Calculated properties

Q: What does rev-vdW-DF2 give for I(ads) on NiAl(110) with Al/Ni termination and 7.5 Cl(ads) per nm² already present (in-plane cell area 0.94 nm²)?
A: The minimum bond length from adsorbed-species iodine to surface nickel is 2.65 Å and the minimum bond length from adsorbed-species iodine to surface aluminum is 2.89 Å.

Q: What does vdW-DF2 give for SiMe3(NEt2) adsorbed on Co(0001), with a full layer of H in fcc hollows (associative (non-dissociative) adsorption at 1.19 nm⁻²) (remark: not checked against measurements)?
A: The adsorbate binding energy E_b (more negative = stronger binding) is -0.61 eV.

Task: estimate the HSE06 on r2SCAN+rVV10 geometries result for zb-Ga0.75Sc0.25N:B with B on 2.08% of cation sites (zero pressure, one Ga35Sc12BN48 SQS) (remark: not checked against measurements).
Answer: relative energy (wurtzite phase = 0) 53.5 meV per formula unit

Task: estimate the LAK on r2SCAN geometries result for heavily doped InAs (F-43m) with 3.12% substitution of As by C ([C] = 5.6×10²⁰ cm⁻³) (regular array of uncharged dopant atoms, r2SCAN+rVV10-optimized cell of the undoped host, spin-orbit effects omitted) (remark: not checked against measurements).
Answer: energy of the VBM above the Fermi level for the undoped host at the same hole concentration, assuming rigid bands 0.176 eV and density of states at the Fermi energy for a rigid-band model of the pristine host with equal hole density 4.9e+21 per eV per cm³

Q: What does PBE0-D3(BJ)/SMD//B3LYP-D4 give for the aqueous reaction in which H2O2 combined with NH3 oxidizes the silicon–silicon bond of SiH2(SiH3)-SiH3 (a molecular model of silicon) (stepwise oxidation mechanism, with 3 additional explicit waters, etchant as a preformed complex at 1 M) (remark: this method missed its lab check)?
A: The effective activation Gibbs energy at 25 °C (maximum rise above the lowest preceding minimum, reactants included) is 79.0 kJ mol⁻¹ and the log₁₀(k_TST/s⁻¹) per bond (25 °C, [preassociated etchant] = 1 M) is -1.0.

Task: estimate the HSE06 hybrid DFT result for Re on Ga's site in β-Ga2O3 (space group C2/m) (on the 4i site with 6 O neighbours at a mean 2.00 Å) (remark: spin-orbit coupling matters here, and is left out; less sure for a partly filled d or f shell; the carriers may be the host's own; a charge may not be stable; the host's gap may be too narrow).
Answer: (+4/+3) transition level above the valence band 0.34 eV and (+4/+3) transition level below the conduction band 3.88 eV

Task: estimate the r2SCAN meta-GGA result for C solute in the Σ19 (331)/[1-10] symmetrical tilt grain boundary of fcc Cu (1.11 nm² per solute atom) (remark: only its sign was checked against measurements).
Answer: Rice-Wang strengthening energy per solute atom (positive = strengthening, negative = embrittling), solute in its most stable site on either fracture surface 0.31 eV and change in work of separation per unit area (solute at its most stable site on either fracture surface) 0.04 J m-2

Q: What does LC-ωPBE + transition-state theory with a kT/h prefactor give for a Si dangling bond (backed by three Si) near the interface of Si2N2O on Si(001) (1.0 Å into the Si from interface 2, total charge 0, reaction: Si• + HF → Si-F + H) (remark: one path at one site in one model; a route with other bond changes is lower; the released atom ends up bonded, not free; an end point may not be fully relaxed; not checked against measurements)?
A: The lg(k_f/s⁻¹), ZPE-corrected, at 125 °C is 0.1, the lg(k_f/s⁻¹), ZPE-corrected, at 400 °C is 5.6, the zero-point-corrected log10 of the reverse reaction rate in s⁻¹ at 125 °C is -8.1 and the zero-point-corrected log10 of the reverse reaction rate in s⁻¹ at 400 °C is 0.7.

Task: estimate the a collision-limit estimate on r2SCAN-D4//PBE0-D3(BJ) result for the gas-phase reaction Cu(hfac)(PF3) → Cu(hfac) + PF3 (hfac: hexafluoroacetylacetonato) (remark: not checked against measurements).
Answer: log10 k_∞ (s⁻¹), upper bound, 200 °C -1.3, log10 k_∞ (s⁻¹), upper bound, 300 °C 2.1 and log10 k_∞ (s⁻¹), upper bound, 400 °C 4.5

Q: What does HSE06 hybrid DFT give for Au at the Zn position in ZnTe (remark: a further charge may be stable)?
A: The max. stable charge state q is 0.00 e and the lowest stable charge state q is -1 e.

Q: What does r2SCAN+rVV10//rev-vdW-DF2 give for SiH4 on Cl/Rh(111) at an Cl precoverage of 4.0 atoms/nm² (in-plane cell area 1.01 nm²) (remark: the same calculation in rev-vdW-DF2 missed its lab check on clean surfaces; an adsorbed state may be short-lived; it may split as it lands; the slab's lower magnetic state isn't used)?
A: The adsorption energy ΔE_ads (exothermic negative) is -0.61 eV.

Task: estimate the r2SCAN+rVV10 on rescaled r2SCAN geometries result for hydrogen trapped by the niobium vacancy in NbN (space group P-6m2, no. 187) (H coordinated by 2 Nb and 4 N, vacancy formation energy included, H referenced to H2 gas and removed Nb to elemental Nb) (remark: not checked against measurements).
Answer: solution energy without ZPE correction 3.82 eV and impurity solution energy after r2SCAN zero-point correction 3.93 eV